Computed values

amorphous SiO2/largely crystalline HfO2 with a mixed oxide layer of 50% Mg and 50% W
functional: r2SCAN with HSE06's opening
remark: a learned potential made the glass
theoretical energy gap of the slab: 3.778 eV